First-principles data

## Pnma TiSi(210) on Im-3m W(100)
r2SCAN+rVV10 results
ideal work of separation: 4.31 J m⁻²
smallest cross-interface atomic separation: 2.39 angstrom
ΔΦ (TiSi relative to W): 0.0230 eV

## P4/nmm HfSiS(001) on Fm-3m TaN(100)
r2SCAN+rVV10 results
ideal work of separation: 1.12 J m⁻²
smallest cross-interface atomic separation: 2.69 angstrom
ΔΦ (HfSiS relative to TaN): 1.52 eV

## aluminum/alumina stack
DFT (r2SCAN) results
remark: a learned potential made the glass
electrode work function (WF) after interface cleavage: 4.17 eV
work of separation W_sep without relaxation: 1.59 J m⁻²

## Mo₃Ga(100)/α-W(100) interface
r2SCAN+rVV10 results
ideal work of separation: 5.66 J m⁻²
smallest cross-interface atomic separation: 2.60 angstrom
ΔΦ (Mo₃Ga relative to W): -0.416 eV

## AgTaO3/La0.5Y0.5ScO3 on PbTiO3(001)
a dielectric-dependent hybrid + spin-orbit coupling results
band offset VBM(AgTaO₃) − VBM(La₀.₅Y₀.₅ScO₃): 0.625 eV
calculated band gap of AgTaO₃: 3.33 eV
calculated band gap of La₀.₅Y₀.₅ScO₃: 6.36 eV

## AlOCl on Bi2Se3
r2SCAN+rVV10 results
binding energy per unit area: 10.9 meV/Å²
interface spacing: 3.38 angstrom
interface dipole: -0.0952 eV

## P-6m2 WC(10-10) on P-3m1 SrZn2P2(10-11)
r2SCAN+rVV10 with HSE06 band edges results
remark: this method failed a lab check: a barrier's change between two metals on one substrate
Schottky barrier to the conduction band: 1.33 eV
Schottky barrier to the valence band: 0.111 eV

## platinum deposited on gallium phosphide (100)
r2SCAN with HSE06 band edges results
remark: this method failed a lab check: a barrier's change between two contacts on one III–V crystal; this method failed a lab check: a barrier's change between two nitrides or other such compounds on Si or Ge
Schottky barrier to the conduction band: 1.29 eV
Schottky barrier to the valence band: 0.939 eV
experiment: Pt on GaP: Schottky barrier for electrons = 1.45 eV (298 K, chemically prepared surface, photoresponse), Schottky barrier for holes = 0.84 eV ((110) face, laterally homogeneous, image-force corrected, I/V)

## YPt₃(110)/Ga₂AsP(100) [zincblende (110)] interface
r2SCAN+rVV10 results
remark: this method failed a lab check: work of separation
ideal work of separation: 3.04 J m⁻²

## Pm-3m TlBr(100) on Cmc21 SrBi2Ta2O9(100)
r2SCAN+rVV10 with HSE06 band edges results
band offset VBM(TlBr) − VBM(SrBi₂Ta₂O₉): 2.74 eV
band offset CBM(TlBr) − CBM(SrBi₂Ta₂O₉): 0.853 eV

## vertical lanthanum oxychloride/tin diselenide heterostructure of monolayers
r2SCAN+rVV10 results
binding energy per unit area: 11.0 meV/Å²
interface spacing: 3.38 angstrom
interface dipole: -0.0712 eV

## Ge₄As₂Te₇(0001)/vanadium pentoxide (001) interface
r2SCAN+rVV10 results
ideal work of separation: 0.407 J m⁻²
smallest cross-interface atomic separation: 2.90 angstrom
interface dipole: -2.66 eV

## YCu₅(112̄1) on top of cadmium telluride (110)
r2SCAN+rVV10 with HSE06 band edges results
remark: this method failed a lab check: a barrier's change between two metals on one substrate
Schottky barrier to the conduction band: 0.0929 eV
Schottky barrier to the valence band: 1.20 eV

## amorphous Si0.7Tb0.3O1.59N0.18 on GaN
DFT (r2SCAN) results
remark: a learned potential made the glass
insulator density: 4.07 g cm⁻³
high-frequency dielectric constant of the insulator: 2.76

## Bi₁₂GeO₂₀(100) on monoclinic bismuth vanadate (010)
r2SCAN+rVV10 with HSE06 band edges results
band offset VBM(Bi₁₂GeO₂₀) − VBM(BiVO₄): 0.272 eV
band offset CBM(Bi₁₂GeO₂₀) − CBM(BiVO₄): 0.505 eV

## cubic tantalum nitride (100)/trinickel phosphide (110) interface
r2SCAN+rVV10 results
ideal work of separation: 3.02 J m⁻²
smallest cross-interface atomic separation: 2.55 angstrom
ΔΦ (TaN relative to Ni₃P): -1.56 eV

## P4/mmm TaRu(101) on I4/mcm SrS2(001)
r2SCAN+rVV10 results
smallest cross-interface atomic separation: 2.36 angstrom
interface dipole: -0.472 eV

## titanium dioxide (112) (I4₁/amd)/lanthanum stannate (100) interface
r2SCAN+rVV10 results
ideal work of separation: 1.46 J m⁻²
smallest cross-interface atomic separation: 1.87 angstrom
interface dipole: 1.16 eV

## BiGeTe3 [P-31m]
r2SCAN+D4 results
shear modulus μ: 12 GPa
tensile modulus: 30 GPa

## P-3m1 Ge2Sb2Te5(0001) on P63/mmc Zr2N2S(0001)
r2SCAN+rVV10 results
ideal work of separation: 0.339 J m⁻²
smallest cross-interface atomic separation: 3.27 angstrom
interface dipole: -0.101 eV

## LaZn₅(0001) on top of magnesium antimonate (101), coincidence cell 2
r2SCAN+rVV10 with HSE06 band edges results
remark: this method failed a lab check: a barrier's change between two metals on one substrate
Schottky barrier to the conduction band: -0.283 eV
Schottky barrier to the valence band: 3.55 eV

## tetragonal molybdenum dioxide (101)/gallium phosphide (110) interface
r2SCAN+rVV10 results
smallest cross-interface atomic separation: 1.67 angstrom
interface dipole: -1.01 eV

## Ba₂CaP₂ [Cmcm]
r2SCAN+rVV10 results
shear modulus μ: 17 GPa
tensile modulus: 45 GPa

## zirconium monosulfide (001) on top of sodium lutetium sulfide (101̄4)
r2SCAN+rVV10 with HSE06 band edges results
remark: this method failed a lab check: a barrier's change between two metals on one substrate
Schottky barrier to the conduction band: 0.844 eV
Schottky barrier to the valence band: 2.40 eV

## Co(0001) on ZnWO4(010) (wolframite structure)
r2SCAN+rVV10 with HSE06 band edges results
Schottky barrier to the conduction band: 0.629 eV

## Im-3m Na(111) on Fm-3m Fe3Si(111)
r2SCAN+rVV10 results
ideal work of separation: 1.57 J m⁻²
smallest cross-interface atomic separation: 2.93 angstrom
ΔΦ (Na relative to Fe₃Si): -2.20 eV

## silver(110) on top of thallium fluoride (100)
r2SCAN+rVV10 with HSE06 band edges results
remark: this method failed a lab check: a barrier's change between two metals on one substrate
Schottky barrier to the conduction band: 0.695 eV
Schottky barrier to the valence band: 2.80 eV

## protactinium(101) on top of SrCaSi(001)
r2SCAN+rVV10 with HSE06 band edges results
remark: this method failed a lab check: a barrier's change between two metals on one substrate
Schottky barrier to the conduction band: 0.133 eV
Schottky barrier to the valence band: 0.709 eV

## B₁₃C₂(0001)/magnesium(0001) interface
r2SCAN+rVV10 results
ideal work of separation: 2.68 J m⁻²
smallest cross-interface atomic separation: 2.19 angstrom
ΔΦ (B₁₃C₂ relative to Mg): 1.13 eV

## Zn₃Al₂ [R3̄m]
DFT (r2SCAN) results
shear modulus μ: 36 GPa
tensile modulus: 94 GPa

## strontium selenide (100) on aluminum antimonide (100)
r2SCAN+rVV10 with HSE06 band edges results
band offset VBM(SrSe) − VBM(AlSb): -1.79 eV
band offset CBM(SrSe) − CBM(AlSb): -0.402 eV

## β-Al₀.₂₅In₀.₅Ga₁.₂₅O₃/β-Al₀.₇₅In₀.₅Ga₀.₇₅O₃ heterostructure on a (001) β-Al₀.₂₅In₀.₅Ga₁.₂₅O₃ substrate
a dielectric-dependent hybrid + spin-orbit coupling results
band offset CBM(β-Al₀.₇₅In₀.₅Ga₀.₇₅O₃) − CBM(β-Al₀.₂₅In₀.₅Ga₁.₂₅O₃): 0.188 eV
calculated band gap of β-Al₀.₂₅In₀.₅Ga₁.₂₅O₃: 4.53 eV
calculated band gap of β-Al₀.₇₅In₀.₅Ga₀.₇₅O₃: 4.84 eV